Computed values

In₂PSb(110) slab (I4̄2d, No. 122), 4.4 Å film by DFT-r2SCAN => ionization potential 5.29 eV
Sr₂Cu₃Se₂O₂ (I4/mmm, No. 139), V_Se (q = 0) defect, 36-atom cell by DFT-HSE06 (remark: doubtful: a missing or small moment may come from starting with too little spin, or none) => density of states within about 0.4 eV of the Fermi level 0.160 states/eV per atom
Cd3Se2Te (Cc), (010) surface, 3.8 Å film by PET-OMat-S (machine-learned potential) => surface energy 0.18 J/m²
CoPt2Al4 (C2/m) by DFT-HSE06 => calculated band gap 0.00 eV